monoclinic NaGdTiGeO6 (space group Pc) was studied in r2SCANh, where its net moment equals 0.70 μB/atom.
Within r2SCAN+U, hexagonal SrNiTeO6 (space group P6_322) is found to have a net moment of 0.00 μB/atom.
Within r²SCAN, Sr7NiSn (space group I4/mmm) is found to have a net moment of 0.10 μB/atom.
Within r2SCAN+rVV10, IrTe6Cl3 (space group R-3c) is found to have a net moment of 0.00 μB/atom.
Within r2SCAN+rVV10, rhombohedral LiBaBr3 (space group R-3c) is found to have a net moment of 0.00 μB/atom.
Within r2SCAN+rVV10, tetragonal Pb5Bi2O8 (space group P4mm) is found to have a net moment of 0.00 μB/atom.
Within r²SCAN, Gd5O4(SeO3)2Br3 (space group C2/m) (remark: the magnetic order is undecided) is found to have a net moment of 0.00 μB/atom.
orthorhombic CsNiO2 (space group Cmce) was studied in PBE+U, where its net moment equals 0.00 μB/atom.
Within r²SCAN, rhombohedral HfTiN2 (space group R-3m) is found to have a net moment of 0.00 μB/atom.
tetragonal ErBi2O4I (space group P4/mmm) was studied in r2SCAN+rVV10 (remark: 4f moments left out), where its net moment equals 0.00 μB/atom.
orthorhombic NaF2 (space group Immm) was studied in r2SCAN+rVV10, where its net moment equals 0.00 μB/atom.
Ti3TlH3 (space group Pm-3n) was studied in r²SCAN, where its net moment equals 0.25 μB/atom.
SbAsO3 (space group P21/c) was studied in r²SCAN, where its net moment equals 0.00 μB/atom.
Within r²SCAN, orthorhombic SrN (space group Cmce) is found to have a net moment of 0.00 μB/atom.
Within r2SCAN+rVV10, trigonal Gd2BrCl3 (space group P3m1) (remark: the magnetic order is undecided) is found to have a net moment of 2.67 μB/atom.
tetragonal Th3MnSb4N2 (space group P4mm) was studied in r²SCAN, where its net moment equals 0.00 μB/atom.
orthorhombic SrCa2Ag2 (space group Cmmm) was studied in r²SCAN, where its net moment equals 0.00 μB/atom.
Li8Sb2Te (space group I4/mmm) was studied in GGA-PBEsol, where its net moment equals 0.00 μB/atom.
Within r2SCAN+U, rhombohedral WMoF6 (space group R-3) is found to have a net moment of 0.00 μB/atom.
orthorhombic Bi4Se3S3 (space group Pmn2_1) was studied in r2SCAN+rVV10, where its net moment equals 0.00 μB/atom.
A15 Mo3Re was studied in r²SCAN, where its net moment equals 0.00 μB/atom.
tetragonal ZnB2Se4 (space group I-4) was studied in r2SCANh, where its net moment equals 0.00 μB/atom.
hexagonal KNbSe2 (space group P-6m2) was studied in r2SCAN+rVV10, where its net moment equals 0.00 μB/atom.
Within r2SCAN+rVV10, Mn2ScSbO6 (space group R3) is found to have a net moment of 0.00 μB/atom.
Within r²SCAN, hexagonal TiRuSn4 (space group P6_222) is found to have a net moment of 0.00 μB/atom.
Within r²SCAN, hexagonal NiTa3S6 (space group P6_3/mcm) is found to have a net moment of 0.16 μB/atom.
tetragonal Ba3Mn2Hg2As2 (space group I4/mmm) was studied in r²SCAN, where its net moment equals 0.00 μB/atom.
LaPd2O6 (space group P-31m) was studied in r²SCAN, where its net moment equals 0.11 μB/atom.
rhombohedral RaBaF4 (space group R-3m) was studied in r²SCAN, where its net moment equals 0.00 μB/atom.
monoclinic K2Cu2HfSe4 (space group C2/m) was studied in r²SCAN, where its net moment equals 0.00 μB/atom.
Within r²SCAN, BaRu2O6 (space group F222) is found to have a net moment of 0.00 μB/atom.
Within GGA-PBE, cubic MoS2 (space group F-43m) is found to have a net moment of 0.00 μB/atom.